Computed values

crystal	symmetry	case	functional	result
monoclinic Ba₂Rh₂Zn₃	#12	-	r2SCAN	states at the Fermi level per eV per atom of its element (Ba 5d) 0.63; states at the Fermi level per eV per atom of its element (Rh 4d) 0.49; states at the Fermi level per eV per atom of its element (Zn 3d) 0.011
orthorhombic Y₄SbP₂	#63	-	r²SCAN+rVV10	mean Bader basin volume (Y) 18.2 Å³; mean Bader basin volume (Sb) 44.0 Å³; mean Bader basin volume (P) 31.9 Å³
LaVB4	P6/mmm	-	r2SCAN	unscreened plasma energy of free electrons 3.99 eV; least unscreened plasma energy over polarisations 2.62 eV; lowest plasmon 21.85 eV; plasmonic quality −ε1/ε2 at 633 nm 0.03; sunlight absorbed by an opaque piece 41 %; daylight through a 10 nm film 17 %
monoclinic C₇H₅ClO₃	#14	-	r²SCAN+rVV10 shifted to the HSE06 gap	refractive index at long wavelengths 1.83; electronic permittivity 3.33; refractive index at 589 nm 1.89; birefringence at long wavelengths 0.400; birefringence at 589 nm 0.461; Abbe number 16
monoclinic RaSc₂Si₃O₁₀	#11	-	r2SCAN	field gradient Vzz (Ra) 29.5 ×10²¹ V/m²; field gradient's asymmetry (Ra) 0.22; field gradient Vzz (Sc) 2.35 ×10²¹ V/m²; field gradient's asymmetry (Sc) 0.92; quadrupole coupling size (Sc) 12.5 MHz; highest NQR line (Sc) 2.44 MHz
monoclinic Co₂Rh₂IrPt₂	#12	-	r2SCAN	states at the Fermi level per eV per atom of its element (Co 3d) 0.94; states at the Fermi level per eV per atom of its element (Rh 4d) 1.12; states at the Fermi level per eV per atom of its element (Ir 5d) 1.24; states at the Fermi level per eV per atom of its element (Pt 5d) 0.87
CaMn2ZrO6	R3	-	HSE06	sizes of the largest moments within atomic spheres (Mn) 4.07 μB
monoclinic Sr₂CrSbO₆	#14	-	r²SCAN+U	energy above hull 0.0 meV/atom; density 6.03 g/cm³; formation energy with spin-orbit coupling -2.614 eV/atom
tetragonal Mg₃RhAg₂	#123	-	r2SCAN	formation energy -0.32 eV/atom
m = 4 monophosphate tungsten bronze W₂O₄(PO₄)	-	-	r²SCAN+U	net magnetic moment 0.09 μB/atom
TiTa2W2Mo4	C2/m	-	r2SCAN	resistivity times mean free path along worst axis 12.7 ×10⁻¹⁶ Ω m²
trigonal BaSbTeO₆	#149	-	r2SCAN	plasma frequency 1.19 eV; rms Fermi velocity 1.51 ×10⁵ m/s; resistivity times mean free path 67.1 ×10⁻¹⁶ Ω m²; lowest plasma frequency 0.51 eV; highest plasma frequency 1.41 eV; resistivity times mean free path along best axis 47.5 ×10⁻¹⁶ Ω m²
monoclinic Ba₂Sr₆In	#6	-	r2SCAN	nearest neighbours (Sr–In) 3.39 Å; nearest neighbours (Ba–Sr) 4.12 Å; nearest neighbours (Sr–Sr) 4.18 Å
tetragonal Pd₂US₄	#88	-	r²SCAN shifted to the HSE06 gap	computed onset above band gap 0.01 eV; onset of direct absorption at 10 per μm 1.80 eV; direct absorption at 589 nm 6.4 per μm; efficiency of an ideal solar cell 0.5 μm thick by direct absorption 30.8 %
tetragonal Ba₅Au₂Zn	#140	-	r2SCAN	electrons per atom (filled shells, Ba 5p) 6.0; band centre from the Fermi level (filled shells, Ba 5p) -14.56 eV; electrons per atom (filled shells, Au 5d) 9.8; band centre from the Fermi level (filled shells, Au 5d) -4.74 eV; electrons per atom (filled shells, Zn 3d) 10; band centre from the Fermi level (filled shells, Zn 3d) -7.08 eV
celestine (SrSO4)	Pnma	-	GW (G₀W₀@r²SCAN)	computed band gap 9.65 eV
trigonal Ra₃CaU₂O₉	#164	-	r²SCAN+U	hole mass (along c) 40 m_e
BaPd6In6	Immm	-	r2SCAN	states at the Fermi level 0.47 per eV per atom
triclinic Mg₄Au₂Ga₃	#2	-	r2SCAN	absorption of a small sphere in water (400 to 700 nm) 11 μm²/μm³; absorption of a small sphere in water (700 to 1350 nm) 2.8 μm²/μm³
LaMgAl	P63mc	-	r2SCAN	formation energy -0.30 eV/atom
TlGaP4O12	C2/m	-	r2SCAN	energy above hull 0.0 meV/atom; cohesive energy 5.13 eV/atom; density 3.70 g/cm³; formation energy with spin-orbit coupling -2.199 eV/atom
full-Heusler Co₂MnSi	-	-	r2SCAN	interband ε2 (3 eV) 26; interband ε2 (5 eV) 9.0
rhombohedral KBiCu₂Cl₆	#148	-	r²SCAN+rVV10 shifted to the HSE06 gap	onset of direct absorption at 1 per μm 3.53 eV; computed onset above band gap 0.10 eV; onset of direct absorption at 10 per μm 3.81 eV; direct absorption at 589 nm 0.00 per μm; efficiency of an ideal solar cell 0.5 μm thick by direct absorption 1.1 %
double perovskite Cs₂NaBiBr₆	-	-	r²SCAN+rVV10	computed band gap 3.47 eV
BaSrIn2Sn2	P63/mmc	-	r2SCAN	interband ε2 (0.5 eV) 4.1; interband ε2 (0.75 eV) 8.4; interband ε2 (1 eV) 9.7; interband ε2 (1.25 eV) 19; interband ε2 (1.5 eV) 26; interband ε2 (2 eV) 27
Ho2Fe17C3	R-3m	-	r2SCAN	mean Bader basin volume (Ho) 14.9 Å³; mean Bader basin volume (Fe) 12.4 Å³; mean Bader basin volume (C) 10.6 Å³
RbK2UCl6	R3	-	r²SCAN+U	mean electron effective mass 2.60 m_e
monoclinic C₁₀H₁₀Cu₃N₄O₁₂	#14	-	r²SCAN+rVV10	mean electron effective mass 14.00 m_e
orthorhombic Rb₂Th₂S₅	#64	-	r²SCAN+rVV10	formation energy -2.08 eV/atom
orthorhombic Ca₃Ir₂In₃	#62	193Ir Mössbauer effect	r2SCAN	isomer shift against Ir metal (Ir) 0.54 mm/s
Hf2MoAg	P4/mmm	-	r2SCAN	field gradient Vzz (Hf) 8.07 ×10²¹ V/m²; field gradient's asymmetry (Hf) 0.00; quadrupole coupling size (Hf) 657 MHz; highest NQR line (Hf) 141 MHz; field gradient Vzz (Mo) 11.5 ×10²¹ V/m²; field gradient's asymmetry (Mo) 0.00
monoclinic Ag₆Au₂In	#15	-	r2SCAN	resistivity times mean free path along worst axis 15.2 ×10⁻¹⁶ Ω m²